rev-vdW-DF2 run on the reaction AlCpCl2* → AlCpCl* + Cl* on Al/Cu-terminated θ-CuAl2(101) (remark: this method puts whole depositions too far uphill) finished: reaction energy (each species adsorbed separately) = 0.05 eV
rev-vdW-DF2 run on H elimination from adsorbed cyclo[C(CH2CH3)CH2CH2CH2CH] to adsorbed cyclo[C(CH2CH3)CH2CH2CHCH] plus adsorbed H on the Al-terminated NiAl(100) surface (remark: not checked against measurements) finished: reaction energy (each species adsorbed separately) = -0.37 eV
RPBE//rev-vdW-DF2 run on surface reaction NH3* → NH2* + H* over Ir(111) at a Me-amd coverage of 2.5 per nm², 1.61 nm² cell, Me-amd: N,N'-dimethylacetamidinate (remark: not checked against measurements) finished: reaction energy (each species adsorbed separately) = 0.21 eV
RPBE//rev-vdW-DF2 run on reaction Rh(cyclo[CH2CH2CHCHCH2CHCHCH])(Cp)* → Rh(Cp)* + cyclo[CH2CH2CHCHCH2CHCHCH]* on Rh(100) (remark: this method puts whole depositions too far uphill; an adsorbate's ring lies on the surface, and has nearly left its metal) finished: reaction energy (each species adsorbed separately) = -1.12 eV
rev-vdW-DF2 on r2SCAN+rVV10 geometries run on amorphous HfO2 network, reaction Hf-O + H2S → Hf-SH + H-O of one molecule with one Hf-O bond, at one 2.48 Å bond picked as typical, with the attacked Hf bonded to 7 O, and the leaving O to 3 Hf at angles of 96° and 138° to the bond (remark: the same calculation in r2SCAN+rVV10 missed its lab check on reaction energies; a learned potential made the glass; other bonds change too; the search is unsure in glasses with a metal; the molecule falls apart with no barrier; the attacked bond doesn't fully break; includes a lasting rearrangement of the glass) finished: reaction energy (from the free gas and the empty glass, negative if favourable) = 2.27 eV
RPBE//r2SCAN+rVV10 run on bare Cu(111), reaction Cl* + H* → HCl (ligand's removal by adsorbed hydrogen; following HCl → Cl* + H*), 0.88 nm² cell (remark: not checked against measurements) finished: reaction energy (to the separated products) = 0.61 eV, reaction energy (to the adsorbed products, before desorption) = 0.73 eV, desorption energy of the gaseous product = -0.12 eV
HSE06-D3(BJ)//r2SCAN+rVV10 with a ωB97M-V cluster correction run on 2×1-reconstructed silicon (100) surface with each dimer capped by one OH and one H, every OH at the same end along the row, reaction O-H* + O-Zr(C5H5)(NMe2)2* → (O)2Zr(C5H5)(NMe2)* + HNMe2 (later ligand exchange; following O-H* + ZrCp(NMe2)3 → O-Zr(C5H5)(NMe2)2* + HNMe2; the grafted Zr is bonded to one O of the surface), 1.18 nm² cell (remark: not checked against measurements; may be largely strain) finished: reaction energy (to the separated products) = -0.05 eV, reaction energy (to the adsorbed products, before desorption) = -0.67 eV, desorption energy of the gaseous product = 0.62 eV
r2SCAN on r2SCAN+rVV10 geometries run on amorphous Zr2Al2O7 network, reaction Zr-O + NH3 → Zr-NH2 + H-O of one molecule with one Zr-O bond, lowest found in a search over such bonds (remark: the same calculation in r2SCAN+rVV10 missed its lab check on reaction energies; a learned potential made the glass; the search is unsure in glasses with a metal; the attacked bond doesn't fully break) finished: reaction energy (from the free gas and the empty glass, negative if favourable) = 0.92 eV
RPBE//rev-vdW-DF2 run on elementary step N2O* → NO* + N* on CH2CHCHCH2-covered Ru(0001) with 2.0 preadsorbed CH2CHCHCH2 per nm², 1.02 nm² cell (remark: not checked against measurements) finished: reaction energy (each species adsorbed separately) = -2.01 eV
RPBE//rev-vdW-DF2 run on reaction Hf(MeCp)2(CH3)* → Hf(MeCp)(CH3)* + (MeCp)* on Hf/N-terminated HfN(100) (remark: this method puts whole depositions too far uphill) finished: reaction energy (each species adsorbed separately) = -0.94 eV
RPBE//rev-vdW-DF2 run on CO* → C* + O* step on the Ni/Si-terminated NiSi(111) surface at a CO precoverage of 8.6 per nm², 1.16 nm² cell (remark: not checked against measurements; the layer rearranges into a higher form than its reference, and a lower one may exist; the surface itself rearranges) finished: reaction energy (each species adsorbed separately) = -0.95 eV
optB88-vdW//rev-vdW-DF2 run on reaction Zr(N(CH3)2)2* → Zr(N(CH3)2)* + N(CH3)2* on Al-terminated D023-ZrAl3(110) (remark: this method puts whole depositions too far uphill) finished: reaction energy (each species adsorbed separately) = 0.00 eV
r2SCAN+rVV10//rev-vdW-DF2 run on the reaction TiF3* → TiF2* + F* on Si/Ti-terminated C54-TiSi2(131) (axes a < b < c) (remark: this method puts whole depositions too far uphill) finished: reaction energy (each species adsorbed separately) = 0.02 eV
r2SCAN on r2SCAN+rVV10 geometries run on amorphous GeSe network, reaction Ge-Ge + H2 → Ge-H + H-Ge of one molecule with one Ge-Ge bond, at one 2.65 Å bond picked for a low transition state, with the attacked Ge bonded to 2 Se and 2 Ge, and the leaving Ge to 2 Se and 2 Ge at angles of 92°, 114° and 116° to the bond (remark: the same calculation in r2SCAN+rVV10 missed its lab check on reaction energies; a learned potential made the glass) finished: reaction energy (from the free gas and the empty glass, negative if favourable) = 0.85 eV
r2SCAN on r2SCAN+rVV10 geometries run on amorphous InGaZnO4 network, reaction Ga-O + CH3OH → Ga-OCH3 + H-O of one molecule with one Ga-O bond, at one 1.91 Å bond picked for a low transition state, with the attacked Ga bonded to 5 O, and the leaving O to 2 Ga and 1 In at angles of 104° and 105° to the bond (remark: the same calculation in r2SCAN+rVV10 missed its lab check on reaction energies; a learned potential made the glass; other bonds change too; the search is unsure in glasses with a metal) finished: reaction energy (from the free gas and the empty glass, negative if favourable) = 1.02 eV
RPBE//r2SCAN+rVV10 run on fluorinated wurtzite ZnO(10-10), with 11.9 F per nm², ligand transfer F* + B(NMe2)3 → NMe2* + BF(NMe2)2, which hands NMe2 to a top Zn atom (originally bonded to 4 F and 1 O), 1.34 nm² cell (remark: not checked against measurements; other bonds change too; the surface is metastable, as it has a lower form) finished: reaction energy (from the separated reactants to the adsorbed products, before desorption) = 0.60 eV
ωB97M-V//r2SCAN+rVV10 run on GaN(0001):Cl (3 Cl per 4 top Ga), etch step *GaCl2 + *N + HF(g) + HF(g) → *GaCl2-F + *N-H + HF(g), where F is shared with Ga and Ga (HF splitting its H-F bond over GaCl2 and N, with a second HF as the proton's relay), 1.05 nm² cell (remark: not checked against measurements; other bonds change too; the polar slab has an unscreened field) finished: reaction energy (from the separated reactants to the separated products, at the best site found) = 0.45 eV
RPBE//rev-vdW-DF2 run on reaction Co(Cp)* → Co(cyclo[CCHCHCHCH])* + H* on Co/Si-terminated CoSi2(110) (remark: this method puts whole depositions too far uphill) finished: reaction energy (each species adsorbed separately) = 0.08 eV
rev-vdW-DF2 run on the reaction AlFI* → AlF* + I* on Al-terminated Ni2Al3(10-11) (remark: this method puts whole depositions too far uphill) finished: reaction energy (each species adsorbed separately) = -0.54 eV
RPBE//r2SCAN+rVV10 run on otherwise H-terminated Si(001)-(2×1), reaction GeCl3* + H* → GeCl2* + HCl(g) (elimination from an adsorbed fragment; the group's Cl leaves with the other site's H) at neighbouring atoms of two dimers in one row (Ge-GeCl3 and Ge-H), 2.36 nm² cell (remark: not checked against measurements; the path's product lies well above the lowest) finished: reaction energy (to the separated products) = 1.73 eV, reaction energy (to the adsorbed products, before desorption) = 1.93 eV, desorption energy of the gaseous product = -0.19 eV
PBE0-D3(BJ) on r2SCAN+rVV10 geometries run on amorphous Hf2Si2O5N2 network, reaction Hf-O + HBr → Hf-Br + H-O of one molecule with one Hf-O bond, at one 1.97 Å bond picked as typical, with the attacked Hf bonded to 4 O and 2 N, and the leaving O to 2 Hf at an angle of 132° to the bond (remark: the same calculation in r2SCAN+rVV10 missed its lab check on reaction energies; a learned potential made the glass; other bonds change too; the search is unsure in glasses with a metal; the molecule falls apart with no barrier; the attacked bond doesn't fully break) finished: reaction energy (from the free gas and the empty glass, negative if favourable) = 0.68 eV
r2SCAN+rVV10 run on bare Al(111) surface, reaction SiH3* → SiH2* + H* (further dissociation; following SiH4 → SiH3* + H*; the grafted Si is bonded to one Al of the surface), 1.10 nm² cell (remark: not checked against measurements; other bonds change too) finished: reaction energy = 0.05 eV
HSE06-D3(BJ)//r2SCAN+rVV10 run on Ge(001)-(2×1) with no spectator adsorbates around the reaction site, reaction Si2H5* → SiH(SiH3)* + H* (decomposition of an adsorbed fragment; the group's H moves to a surface Ge atom that is bonded to its site, and its Si atom bonds to a surface Ge atom that is bonded to its site) at neighbouring atoms of two dimers in one row (Ge-Si2H5 and Ge-H), 2.56 nm² cell (remark: not checked against measurements) finished: reaction energy (to the product, at the best site found) = -0.01 eV
optB88-vdW//rev-vdW-DF2 run on CHCHCHCHC* → CHCCHCHC* + H*, Al/Cu-terminated η2-CuAl(001), axes b < c < a (remark: not checked against measurements) finished: reaction energy (each species adsorbed separately) = 0.26 eV
r2SCAN+rVV10 run on low-cristobalite SiO2(101) with 4.9 single silanol groups per square nanometre, reaction O-Ru(C5H5)* + H2O → O-Ru(OH)* + CpH (co-reactant's ligand exchange; following O-H* + RuCp2 → O-Ru(C5H5)* + CpH; the grafted Ru is bonded to one O and one OH of the surface), 1.63 nm² cell (remark: not checked against measurements; the product has a lower form) finished: reaction energy (from the separated reactants to the separated products) = 2.32 eV, reaction energy (from the separated reactants to the adsorbed products, before desorption) = -0.05 eV, desorption energy of the gaseous product = 2.36 eV
rev-vdW-DF2 run on dissociation of adsorbed SiH3CH3 into adsorbed SiH2CH3 and adsorbed H on Ni-terminated δ-Ni2Si(100), axes ordered b < a < c, at a CH3 precoverage of 7.6 nm⁻², 1.05 nm² cell (remark: not checked against measurements; the surface itself rearranges; the layer rearranges into a higher form than its reference, and a lower one may exist; the search may have missed a lower arrangement of the layer) finished: reaction energy (each species adsorbed separately) = 0.19 eV
HSE06-D3(BJ)//r2SCAN+rVV10 run on β-ZrF4(100) surface, ligand transfer F* + Al(C2H5)3 → C2H5* + AlF(C2H5)2, which hands C2H5 to a top Zr atom (originally bonded to 6 F), 1.54 nm² cell (remark: not checked against measurements; the product has a lower form) finished: reaction energy (from the separated reactants to the separated products) = 0.59 eV, desorption energy of the gaseous product = 2.35 eV
optB88-vdW//rev-vdW-DF2 run on surface reaction Al(CH3CH(CH2)CH3)2(ads) + TiI4(ads) → Al(CH3CH(CH2)CH3)2I(ads) + TiI3(ads) on Al-terminated Al3Ti(110) (remark: this method puts whole depositions too far uphill) finished: reaction energy (each species adsorbed separately) = 0.10 eV
rev-vdW-DF2 run on SiHF3* → SiF3* + H* step on ZrSi2(021) with Si termination and axes c < a < b (remark: not checked against measurements) finished: reaction energy (each species adsorbed separately) = -1.15 eV
rev-vdW-DF2 run on the reaction ScBr2* → ScBr* + Br* on Sc/Si-terminated ScSi(010) (axes c < a < b) (remark: this method puts whole depositions too far uphill) finished: reaction energy (each species adsorbed separately) = 0.72 eV
RPBE//r2SCAN+rVV10 run on monoclinic ZrO2(-111) hydroxylated to 4.5 bridging OH/nm², reaction O-H* + Sn(NMe2)4 → O-Sn(NMe2)3* + HNMe2 (first ligand exchange), 1.33 nm² cell (remark: not checked against measurements) finished: reaction energy (from the separated reactants to the separated products) = 0.31 eV, reaction energy (from the separated reactants to the separated products, at the best site found) = -0.67 eV, reaction energy (from the separated reactants to the adsorbed products, before desorption) = 0.94 eV, desorption energy of the gaseous product = -0.63 eV
r2SCAN+rVV10//rev-vdW-DF2 run on reaction Al(CH3)3* → Al(CH3)2* + CH3* on Al-terminated RuAl(100) precovered with 2.5 Me-amd per nm², 1.61 nm² cell, Me-amd: N,N'-dimethylacetamidinate (remark: this method puts whole depositions too far uphill) finished: reaction energy (each species adsorbed separately) = 0.21 eV